First-principles data

crystal; space group; system; method; remark; result
4Hb-tantalum diselenide; P63/mmc, No. 194; -; PBEsol; -; N(E) within ~0.4 eV of EF 0.533 states/eV per atom
fcc lanthanum; Fm-3m, No. 225; -; RPBE; -; "N(E) within ~0.2 eV of EF 1.622 states/eV per atom; mean carrier speed at the Fermi energy 4.925 10⁵ m/s"
ordered KCl0.5Br0.5; R-3m, No. 166; -1% isotropic strain within the (0001) plane; PBEsol; -; "lowest ω_opt(Γ) (< 0 if imaginary) 87.26 cm⁻¹; mean electronic dielectric constant ε∞ 2.530"
Sr2SnZrO6; I4/m, No. 87; -; MACE-MPA-0 (machine-learned potential); -; lowest ω_opt(Γ) (< 0 if imaginary) -80.47 cm⁻¹
In2GaAl3P6; P3m1, No. 156; -; PBE; -; calculated lowest direct bandgap 1.135 eV
ZnBi2GeO6; R3, No. 146; -; PBE; -; formation energy from the elements -1.29 eV per atom
WMoSe4; -; sheet; PET-MAD-S 1.6 (machine-learned potential); without LO-TO splitting; maximum zone-center phonon frequency (no LO-TO splitting) 339 cm⁻¹
Ti2NbVSe8; Pmmm; -; PBE; -; "N(E) within ~0.4 eV of EF 0.532 states/eV per atom; spin polarization near the Fermi level 28.75 %; largest on-site spin moment 1.086 Bohr magnetons"